Q: What does Meep, on r²SCAN+U with the gap of HSE06 give for Cs2V5O13 (I4mm)?
A: The extinction ratio of the wire grid at 365 nm is 1.2 dB and the wire-grid transmission for the passed polarisation at 365 nm is 90 %.

Q: What does a fit to the RPA's screening (on r²SCAN's bands) give for Mg2GaSbO6 (R3)?
A: The inverse range of the dielectric screening is 1.46 Å⁻¹.

Q: What does r2SCAN give for YMnSi (Pnma)?
A: The formation enthalpy is -0.7 eV per atom.

Q: What does PBEsol give for Th2AsN2 (P-3m1)?
A: The 300 K nanowire resistivity for a square cross section 8 nm on a side is 142.8 μΩ-cm.

In the lab, Mo3Al (Pm-3n) shows a resistivity of 45.9 μΩ cm (293 K).
Task: estimate the phonons alone in r²SCAN, at 300 K result for A15 Mo3Al (Pm-3n).
Answer: electron mean free path λ at 300 K (r2SCAN, with any SOC correction) 7.3 nm and intrinsic (phonon-limited) resistivity ρ at 300 K 21.40 μΩ-cm

Task: estimate the HSE06 result for stannite-type Cu2ZnGeTe4 (temperature: 300).
Answer: relative weight of the four-phonon channel in the scattering of phonons that carry heat, from HSE06-based Boltzmann transport at 300 K 16.7 % and phonon MFP at 50% of cumulative κ_L at 300 K from the HSE06 Boltzmann transport equation 156.1 nm

Q: What does r2SCAN give for Y6AlSi2 (P-62m)?
A: The shear modulus μ is 40 GPa and the E is 99 GPa.

Task: estimate the r2SCAN result for CaY2Se3 (P-3m1).
Answer: electrical resistivity due to phonon scattering at 300 K in the direction of highest conductivity (r²SCAN plus any spin-orbit coupling correction) 51.68 μΩ-cm

Task: estimate the full matrix elements in PBEsol, on HSE06's bands result for Ca2PI (R-3m) (remark: not converged).
Answer: μ_n computed using full matrix elements 57 cm²/(V s)

Q: What does r²SCAN, from the optical spectrum give for Ti4NbN4 (I4/m)?
A: The plasma frequency ω_p of the free electrons is 3.74 eV.

Q: What does HSE06 give for MgZnS2 (Pna21) (temperature: 300)?
A: The phonon thermal conductivity in the direction of highest conductivity at 300 K from HSE06 Boltzmann transport calculations is 13.48 W/mK, the average isotopically pure lattice thermal conductivity at 300 K (BTE, HSE06) is 13.34 W/mK, the relative weight of the four-phonon channel in the scattering of phonons that carry heat, from HSE06-based Boltzmann transport at 300 K is 8.0 %, the phonon MFP at 50% of cumulative κ_L at 300 K from the HSE06 Boltzmann transport equation is 169.1 nm, the a-axis lattice thermal conductivity at 300 K (BTE, HSE06) is 12.35 W/mK and the HSE06 phonon thermal conductivity in the b direction at 300 K from Boltzmann transport theory is 12.86 W/mK.

Task: estimate the r²SCAN+U result for stoiberite (Cu5V2O10).
Answer: frequency of the highest optical mode at q = 0 neglecting LO–TO splitting 983 cm-1, ratio of strongest-line to total infrared intensity (I_max/I_tot) 12 %, IR intensity of the strongest mode 1593 km/mol per formula unit and summed intensity of all IR-active modes per unit volume 66.08 km/mol per Å³

Task: estimate the r2SCAN result for ScMo (P4/nmm).
Answer: net spin moment 0.0 μB/atom

Q: What does r²SCAN+rVV10 give for BeInGaSe4 (I-4)?
A: The average volume per atom is 24 Å^3/atom.

Q: What does the Bethe-Salpeter equation for an X-ray absorption spectrum (on r²SCAN's bands) give for KCdZn2(BO3)2F (P-31c)?
A: The BSE absorption cross-section at the first O K-edge peak is 2.15 Mb.

Q: What does r2SCAN give for Ca3MoO6(112) surface (P21/c)?
A: The IP is 5.7 eV.